With DFT (LDA), we obtain for Pca2₁ HfO2 with 6.25% Y on cation sites, compensated by vacancies on 1.56% of O sites (-3% biaxial strain relative to the polar phase's (111) plane, lowest-energy orientation for this phase, one Hf30Y2O63 SQS cell) (remark: not checked against measurements) an energy relative to the polar Pca21 film of -1.7 meV per formula unit.